r2SCAN+rVV10 gives the reaction AsH3(g) → AsH2* + H* (dissociative adsorption; AsH2 goes to the Ga atom and H to the P atom) at two bonded surface atoms (bare Ga and bare P) on clean (110)-oriented GaP surface (cell area 1.25 nm²) (remark: charges from the smooth valence density) a Bader charge QB (reacting P, TS) of -0.74 e, a Bader charge QB (reacting Ga, TS) of 0.81 e, a Bader charge QB (reacting As, TS) of 0.32 e and a Bader charge QB (reacting H, TS) of 0.04 e. r2SCAN+rVV10 gives the reaction C2H5* → H* + C2H4(g) (β-hydride elimination; the group's β H atom goes to a surface P atom that is bonded to its site) at two bonded surface atoms (In-C2H5 and bare P) on otherwise clean InP(110) surface (1.47 nm² supercell) (remark: the reference surface relaxed to a lower form) a QTAIM (Bader) charge of the reacting P atom at the transition state of -0.61 e, a QTAIM (Bader) charge of the reacting In atom at the transition state of 0.99 e and a QTAIM (Bader) charge of the reacting H atom at the transition state of -0.08 e. r2SCAN+rVV10 predicts that the reaction O-H* + PCl3 → O-PCl2* + HCl on amorphous SiO2 with 4.1 OH per nm² (1.45 nm² cell) (remark: one patch of a glass that a learned potential made; the slab has a lower form) has a partial charge of the reacting P atom at the transition state from Bader analysis of 1.51 e and a partial charge of the reacting Cl atom at the transition state from Bader analysis of -0.54 e.